[PBEsol] NbMo in R-3m: ΔE_f = 0.27 eV per atom
[LDA] InGa2AlO6 in R3 (remark: doubtful: it includes the strain energy of another functional's geometry): ΔE_f = -2.38 eV per atom
[PBE] VO2 in I4/m: ΔE_f = -2.26 eV per atom [experiment: VO2 (II): formation enthalpy = -721 kJ/mol (298 K)]
[MACE-MPA-0 (machine-learned potential)] Y2Tl5In in I4/mmm: ΔE_f = -0.28 eV per atom
[r2SCAN] Rb3ZnCl5 in I4/mcm (remark: doubtful: it includes the strain energy of another functional's geometry): ΔE_f = -1.99 eV per atom
[SevenNet-0 (machine-learned potential)] TiGeO4 in P-42_1m: ΔE_f = -2.31 eV per atom
[SevenNet-0 (machine-learned potential)] HfSiC2 in P63mc: ΔE_f = -0.19 eV per atom
[PBEsol] Zn2SeTe in P3m1: ΔE_f = -0.49 eV per atom
[r2SCAN] Co2NiSi6 in Cmcm (remark: doubtful: it includes the strain energy of another functional's geometry): ΔE_f = -0.42 eV per atom
[PBEsol] Pb3Ti2SnO9 in P4/mmm: ΔE_f = -2.06 eV per atom
[PBE] CaFe10Si2 in P4/nmm: ΔE_f = -0.15 eV per atom
[PET-MAD-S 1.6 (machine-learned potential)] Cs2ZrF6 in P-3m1: ΔE_f = -3.72 eV per atom